First-principles data

With r²SCAN, we obtain for LiLu2O3H (space group Immm) a formation energy from the elements of -2.77 eV atom⁻¹.

Calculations on Y4O (space group Pm-3m) with optB88-vdW yield a formation energy from the elements of -1.23 eV atom⁻¹.